{"formula": "bare β-Mo2N(001)", "case": "ordered monolayer of the amine C8H19N (R-NH2 → RNH2*, R = octyl), 3.69 molecules per nm², 2 per cell", "xc": "optB88-vdW on rev-vdW-DF2 geometries", "remark": "this kind of calculation missed its lab check; r2SCAN+rVV10's magnetism here may be an artefact; such changes were mostly too negative; noisy by about 0.05 eV", "work-function modification Δϕ due to the coating [eV]": -2.13}
{"formula": "bare tetragonal SrTiO3(001), TiO2-ended", "case": "ordered monolayer of the amine C10H6F17N (R-NH2 → RNH2*, R = 1H,1H,2H,2H-perfluorodecyl), Γ = 3.3 molecules nm⁻², 1/cell", "xc": "r2SCAN+rVV10 on rev-vdW-DF2 geometries", "remark": "this kind of calculation missed its lab check; such changes were mostly too negative", "ΔΦ (vacuum level shift, no band bending) [eV]": -0.45}
{"formula": "bare Cu(100) substrate", "case": "ordered monolayer of the thiol C11H22S (R-SH → RS* + ½ H2, R = undec-10-enyl), Γ = 4.51 molecules nm⁻², 2/cell", "xc": "rev-vdW-DF2", "remark": "this kind of calculation missed its lab check; without the metal adatoms that real thiolates bind; such changes were mostly too negative", "work-function modification Δϕ due to the coating [eV]": -1.56}
{"formula": "hydroxylated (1̄11) surface of monoclinic HfO₂, with 2.3 terminal and 2.3 bridging OH per square nanometre", "case": "ordered monolayer of the aminosilane C14H16F17NSi (O-H* + R-SiMe2(NMe2) → O-SiMe2R* + HNMe2, R = 1H,1H,2H,2H-perfluorodecyl), Γ = 2.29 molecules nm⁻², 1/cell", "xc": "rev-vdW-DF2", "remark": "this kind of calculation missed its lab check; such changes were mostly too negative", "ΔΦ (vacuum level shift, no band bending) [eV]": 0.83}
{"formula": "bare Ni(111) substrate", "case": "ordered monolayer of the amine C12H27N (R-NH2 → RNH2*, R = dodecyl), Γ = 4.81 molecules nm⁻², 1/cell", "xc": "r2SCAN+rVV10 on rev-vdW-DF2 geometries", "remark": "this kind of calculation missed its lab check; such changes were mostly too negative", "work-function modification Δϕ due to the coating [eV]": -3.04}
{"formula": "hydroxylated rutile SnO2(110), with 4.7 terminal OH and 4.7 bridging OH per nm²", "case": "ordered monolayer of the silanetriol C18H40O3Si (O-H* + R-Si(OH)3 → O-Si(OH)2R* + H2O, R = octadecyl), Γ = 4.66 molecules nm⁻², 2/cell", "xc": "rev-vdW-DF2", "remark": "this kind of calculation missed its lab check; sensitive to the slab's thickness; such changes were mostly too negative; the silanes aren't cross-linked", "ΔΦ (vacuum level shift, no band bending) [eV]": 0.06}
{"formula": "pristine AlN(101̄0)", "case": "ordered monolayer of C6H6O (R-OH → RO* + H*, R = phenyl, H* on a surface anion), Γ = 2.59 molecules nm⁻², 2/cell", "xc": "BEEF-vdW on rev-vdW-DF2 geometries", "remark": "this kind of calculation missed its lab check; such changes were mostly too negative", "ΔΦ (vacuum level shift, no band bending) [eV]": -0.75}
{"formula": "bare Pt(111)", "case": "ordered monolayer of the sulfonic acid C10H5F17O3S (R-SO3H → RSO3* + ½ H2, R = 1H,1H,2H,2H-perfluorodecyl), 3 molecules per nm², 1 per cell", "xc": "rev-vdW-DF2", "remark": "this kind of calculation missed its lab check; such changes were mostly too negative", "work-function modification Δϕ due to the coating [eV]": -0.23}
{"formula": "bare RuAl(110)", "case": "ordered monolayer of the carboxylic acid C13H26O2 (R-COOH → RCOO* + ½ H2, R = dodecyl), 3.99 molecules per nm², 1 per cell", "xc": "rev-vdW-DF2", "remark": "this kind of calculation missed its lab check; r2SCAN+rVV10's magnetism here may be an artefact; such changes were mostly too negative", "work-function modification Δϕ due to the coating [eV]": -1.11}
{"formula": "uncovered (110) surface of TiO₂ with the rutile structure", "case": "ordered monolayer of the thiol C6H5F9S (R-SH → RS* + H*, R = 1H,1H,2H,2H-perfluorohexyl, H* on a surface anion), Γ = 3.49 molecules nm⁻², 2/cell", "xc": "r2SCAN+rVV10 on rev-vdW-DF2 geometries", "remark": "this kind of calculation missed its lab check; sensitive to the slab's thickness; such changes were mostly too negative; protons moved, so the layer isn't quite the equation's product", "ΔΦ (vacuum level shift, no band bending) [eV]": 0.16}
{"formula": "bare β-Ga2O3(010)", "case": "ordered monolayer of the carboxylic acid C19H38O2 (R-COOH → RCOO* + H*, R = octadecyl, H* on a surface anion), 4.37 molecules per nm², 3 per cell", "xc": "optB88-vdW on rev-vdW-DF2 geometries", "remark": "this kind of calculation missed its lab check; such changes were mostly too negative", "ΔΦ (vacuum level shift, no band bending) [eV]": -1.08}
{"formula": "bare Rh(111)", "case": "ordered monolayer of the phosphonic acid C8H19O3P (R-PO(OH)2 → RPO3H* + ½ H2, R = octyl), 3.22 molecules per nm², 1 per cell", "xc": "optB88-vdW on rev-vdW-DF2 geometries", "remark": "this kind of calculation missed its lab check; such changes were mostly too negative; noisy by about 0.05 eV", "work-function modification Δϕ due to the coating [eV]": -1.40}